First-principles data

crystal & case & method & remark & average Mg polar off-centering along a [Å] & polar displacement parallel to b averaged over magnesium sites [Å] & mean polar off-centring of magnesium along the c axis [Å] & P$_{ion}$ (formal charges) [μC cm⁻²] \\
\hline
rock-salt MgO with 1 B in place of Mg and 1 Li in place of Mg in a 16 f.u. cell & most stable configuration found, fully relaxed, monoclinic Cm, pseudocubic a ≤ b ≤ c & DFT (PBEsol) & not checked against measurements; includes local shifts around the defects & 0.021 & 0.021 & 0.042 & 24.8 \\